hybrid DFT (HSE06) run on Hf2Se (dihafnium selenide), slab cut parallel to the (0001) plane, ca. 12 Å thick, outermost hafnium exchanged for titanium (remark: doubtful) finished: work function Φ = 3.48 eV
DFT (r2SCAN) run on BaIrRhSi2 (I-4m2, #119), (100) surface, film thickness 4.1 Å finished: work function Φ = 4.50 eV